Calculated properties

[r²SCAN] Sn4Ge3C (Cm, monoclinic) (remark: doubtful: the cell and its end members may not have kept one structure): formation energy referenced to the C2/m phases of SnGe and SnC = 117.3 meV per atom